DFT results

* non-crystalline In–Ga–Zn oxide with [In]:[Ga]:[Zn] = 2:1:1, O atom (neighbours In at 2.07 Å (which has 4 O), In at 2.16 Å (5 O), In at 2.20 Å (5 O), In at 2.30 Å (4 O); 2.46 Å from the defect) at an O vacancy holding two H (charge 0; as two H on metals; the missing O was bonded to 3 In; nearest metals In at 1.9 Å, In at 2.1 Å, In at 2.3 Å, In at 3.1 Å and Ga at 3.4 Å): HSE06 ΔSCF on r2SCAN geometries (remark: not checked against measurements; a learned potential made the glass) core-electron binding energy shift ΔCEBE of O 1s from the O mean in the defect-free film 0.02 eV
* amorphous HfO2 with a surface OH density of 6.7 nm⁻², O atom (bonded to S; accepting an H bond from O) of intact adsorbed SO2, adsorption density 0.84 nm⁻²: r2SCAN ΔSCF on r2SCAN+rVV10 geometries (remark: not checked against measurements; one small patch, and a learned potential made the glass) O 1s core-level shift (CLS) from the line of O bound to S in gas-phase SO2 -4.24 eV, initial-state component of the O 1s binding energy shift with respect to O bound to S in gaseous SO2 -2.48 eV, O 1s BE shift due to final-state effects, referenced to O bound to S in SO2 vapor -1.76 eV
* amorphous In-Ga oxide (In:Ga = 1:5), O atom (neighbours Ga at 1.85 Å (which has 4 O), Ga at 1.89 Å (4 O), Ga at 1.89 Å (4 O)), defect-free, quenched sample 4: HSE06 ΔSCF on r2SCAN geometries (remark: not checked against measurements; a learned potential made the glass) core-electron binding energy shift ΔCEBE of O 1s from the O mean in the defect-free film 0.40 eV
* HfO2 on SiO2 (both amorphous), O atom (bonded to 1 Si at 1.64 Å and 2 Hf at 2.30 to 2.31 Å; 3.3 Å from the defect's centre; 0.9 Å into the amorphous HfO2 from the interface) at interstitial H (charge +1; 0.9 Å into the amorphous SiO2 from the interface) in a stack: r2SCAN ΔSCF on HSE06 geometries (remark: atoms' shifts narrowly missed their lab check; one small model of the interface) O 1s core-level shift with respect to the mean binding energy in the interior of a-HfO2 without the defect 1.01 eV
* SiO2 on InGaZnO4 (both amorphous, model 2), O atom (bonded to 1 Si at 1.64 Å, 1 In at 2.11 Å and 1 Zn at 2.18 Å; 2.9 Å from the defect's centre; 0.4 Å into the amorphous InGaZnO4 from the interface) at N on O's site with added H (charge 0; 0.6 Å into the amorphous InGaZnO4 from the interface) in a stack: PBEsol ΔSCF on HSE06 geometries (remark: atoms' shifts narrowly missed their lab check; one small model of the interface) O 1s core-level shift with respect to the mean binding energy in the interior of a-InGaZnO4 without the defect 0.61 eV, initial-state O 1s CLS vs. the mean line of the defect-free a-InGaZnO4 interior -0.06 eV, screening contribution to the O 1s binding-energy shift with respect to the average inside the a-InGaZnO4 without the defect 0.67 eV
* bare Co(0001), O atom (bonded to S) of intact adsorbed MeSO3H, coverage 1.19 per nm²: PBEsol ΔSCF on r2SCAN+rVV10 geometries (remark: not checked against measurements; at best metastable, as a reacted form is lower) core-level O 1s binding-energy shift (relative to O bonded to S in gaseous MeSO3H, after adding the adsorbate-free surface's work function) -1.17 eV
* amorphous Hf0.5Zr0.5O2 on amorphous SiO2, O atom (bonded to 1 H at 0.97 Å and 3 Zr at 2.23 to 2.36 Å; bonded to the added H; 5.4 Å into the amorphous Hf0.5Zr0.5O2 from the interface) at interstitial H (charge +2; spin moment 1 μB; 5.0 Å into the amorphous Hf0.5Zr0.5O2 from the interface) in a stack: HSE06 ΔSCF (remark: atoms' shifts narrowly missed their lab check; one small model of the interface; the mean of any spin-split line) XPS binding-energy shift of O 1s from the same atom's defect-free value 2.56 eV
* HfO2 on In3GaZn2O8 (both amorphous), O atom (bonded to 2 Zn at 1.97 to 2.04 Å, 1 Hf at 2.09 Å and 1 In at 2.17 Å; 2.1 Å from the defect's centre; 1.2 Å into the amorphous In3GaZn2O8 from the interface) at an O vacancy with added NH (charge +6; 0.7 Å into the amorphous In3GaZn2O8 from the interface) in a stack: r2SCAN ΔSCF on HSE06 geometries (remark: atoms' shifts narrowly missed their lab check; one small model of the interface; includes a wider rearrangement of the stack; atoms move off their sites; the passivant doesn't stay bonded at the defect; a lower structure may be missing) XPS binding-energy shift of O 1s from the same atom's defect-free value 0.83 eV
* SiO2 on (111) silicon, O atom (bonded to 2 Si at 1.62 to 1.66 Å with an angle of 136°; 3.6 Å from the defect's centre; 0.5 Å into the amorphous SiO2 from the interface) at a Si dangling bond (backed by three Si, a centre of the Pb family) (charge 0; spin moment 1 μB; 1.1 Å into the Si from the interface) in a stack: PBEsol ΔSCF on HSE06 geometries (remark: atoms' shifts narrowly missed their lab check; one small model of the interface; the mean of any spin-split line) XPS binding-energy shift of O 1s from the same atom's defect-free value -0.03 eV
* amorphous Ga-Zn oxide (Ga:Zn = 1:1), O atom (of a hydroxyl; neighbours Ga at 2.02 Å (which has 6 O), Zn at 2.11 Å (3 O), Zn at 2.12 Å (4 O); H at 0.983 Å; 0.98 Å from the defect) at interstitial H (charge -1; as a hydroxyl; nearest metals Zn at 2.2 Å, Zn at 2.3 Å, Ga at 2.4 Å, Ga at 2.5 Å and Zn at 2.6 Å): LAK ΔSCF on r2SCAN geometries (remark: a learned potential made the glass; metals trap two of the electrons; includes a lasting rearrangement of the glass; without the cell's charged background, about 0.2 eV higher per unit of positive charge) core-electron binding energy shift ΔCEBE of O 1s from the O mean in the defect-free film 1.04 eV
* a-GaZnO (Ga:Zn = 5:1), O atom (of a hydroxyl; neighbours Ga at 2.03 Å (which has 5 O), Zn at 2.09 Å (5 O), Ga at 2.10 Å (4 O); H at 1.009 Å; 1.01 Å from the defect) at interstitial H (charge -1; as a hydroxyl; nearest metals Ga at 2.3 Å, Ga at 2.4 Å, Ga at 2.4 Å, Zn at 2.7 Å and Ga at 3.1 Å): r2SCAN ΔSCF (remark: a learned potential made the glass; metals trap two of the electrons; includes a lasting rearrangement of the glass; without the cell's charged background, about 0.2 eV higher per unit of positive charge) core-electron binding energy shift ΔCEBE of O 1s from the O mean in the defect-free film 0.78 eV
* heterostructure of SiO2 on 4H-SiC with (11-20) substrate orientation, O atom (bonded to 3 Si at 1.76 to 1.86 Å; 3.6 Å from the defect's centre; 3.5 Å into the amorphous SiO2 from the interface) at an O vacancy (charge +2; 2.0 Å into the amorphous SiO2 from the interface) in a stack: HSE06 ΔSCF (remark: atoms' shifts narrowly missed their lab check; one small model of the interface; atoms move off their sites) O 1s core-level shift with respect to the mean binding energy in the interior of a-SiO2 without the defect 2.91 eV